First-principles data

Compound & Case & Theory & Remark & Result \\
\hline
5-layer stack of WS2 in AbA CaC AcA CaC AcA stacking & stacking listed bottom to top, anions in uppercase & optB86b-vdW & not checked against measurements & interlayer spacing between layers 1 and 2 from the bottom (nearest atomic planes) 3.068 Å; interlayer spacing between layers 2 and 3 from the bottom (nearest atomic planes) 3.076 Å; interlayer spacing between layers 3 and 4 from the bottom (nearest atomic planes) 3.076 Å; interlayer spacing between layers 4 and 5 from the bottom (nearest atomic planes) 3.077 Å \\
4-layer WSe2 slab with the stacking sequence AbA BcB CbC BcB & stacking listed bottom to top, anions in uppercase & optB86b-vdW & not checked against measurements & interlayer spacing between layers 1 and 2 from the bottom (nearest atomic planes) 3.199 Å; interlayer spacing between layers 2 and 3 from the bottom (nearest atomic planes) 3.190 Å; interlayer spacing between layers 3 and 4 from the bottom (nearest atomic planes) 3.190 Å \\
a stack of MoSe2, MoSe2 and WSe2 (bottom to top) in AbA CaC AbA stacking & sites lettered from the bottom, anions in capitals, strained to a common lattice & r2SCAN+rVV10 & not checked against measurements & interlayer spacing between layers 1 and 2 from the bottom (nearest atomic planes) 3.250 Å; interlayer spacing between layers 2 and 3 from the bottom (nearest atomic planes) 3.267 Å \\
a 5-layer stack of MoS2 in AbA BcB CbC BcB AbA stacking & sites lettered from the bottom, anions in capitals & rev-vdW-DF2 & not checked against measurements & interlayer spacing between layers 1 and 2 from the bottom (nearest atomic planes) 3.017 Å; interlayer spacing between layers 2 and 3 from the bottom (nearest atomic planes) 3.041 Å; interlayer spacing between layers 3 and 4 from the bottom (nearest atomic planes) 3.041 Å; interlayer spacing between layers 4 and 5 from the bottom (nearest atomic planes) 3.017 Å \\
5-layer stack of BN in Ab Ca Bc Ca Ac stacking & stacking listed bottom to top, anions in uppercase & DFT-LDA & not checked against measurements & interlayer spacing between layers 1 and 2 from the bottom (nearest atomic planes) 3.227 Å; interlayer spacing between layers 2 and 3 from the bottom (nearest atomic planes) 3.230 Å; interlayer spacing between layers 3 and 4 from the bottom (nearest atomic planes) 3.230 Å; interlayer spacing between layers 4 and 5 from the bottom (nearest atomic planes) 3.253 Å \\
stack of α-In2Se3-type Ga2Se3 (fourfold side up), α-In2Se3-type Ga2Se3 (fourfold side up) and α-In2Se3-type Ga2Se3 (fourfold side down) (bottom to top) in AcBbA BaCcB CaAbC stacking & stacking listed bottom to top, anions in uppercase & r2SCAN+rVV10 & not checked against measurements; rough, as the gap is nearly or fully closed & interlayer spacing between layers 1 and 2 from the bottom (nearest atomic planes) 3.291 Å; interlayer spacing between layers 2 and 3 from the bottom (nearest atomic planes) 3.296 Å \\
4-layer stack of GaS in AbbA BccB AbbA BccB stacking & stacking listed bottom to top, anions in uppercase & DFT-LDA & not checked against measurements & interlayer spacing between layers 1 and 2 from the bottom (nearest atomic planes) 3.016 Å; interlayer spacing between layers 2 and 3 from the bottom (nearest atomic planes) 3.013 Å; interlayer spacing between layers 3 and 4 from the bottom (nearest atomic planes) 3.017 Å \\
3-layer-thick H-MoTe2 film stacked AbA-BaB-AbA & stacking listed bottom to top, anions in uppercase & DFT-LDA & not checked against measurements & interlayer spacing between layers 1 and 2 from the bottom (nearest atomic planes) 3.287 Å; interlayer spacing between layers 2 and 3 from the bottom (nearest atomic planes) 3.287 Å \\
vdW trilayer of MoS2 (AbA, bottom), WS2 (BaB, middle) and MoS2 (AbA, top) & stacking notation starts at the bottom, capitals mark anions, common in-plane lattice imposed on the layers & DFT-LDA & not checked against measurements & interlayer spacing between layers 1 and 2 from the bottom (nearest atomic planes) 2.938 Å; interlayer spacing between layers 2 and 3 from the bottom (nearest atomic planes) 2.938 Å \\
6-layer stack of InSe in AbbA BccB AbbA BccB AbbA BccB stacking & stacking listed bottom to top, anions in uppercase & r2SCAN+rVV10 & - & interlayer spacing between layers 1 and 2 from the bottom (nearest atomic planes) 3.122 Å; interlayer spacing between layers 2 and 3 from the bottom (nearest atomic planes) 3.116 Å; interlayer spacing between layers 3 and 4 from the bottom (nearest atomic planes) 3.113 Å; interlayer spacing between layers 4 and 5 from the bottom (nearest atomic planes) 3.115 Å; interlayer spacing between layers 5 and 6 from the bottom (nearest atomic planes) 3.122 Å \\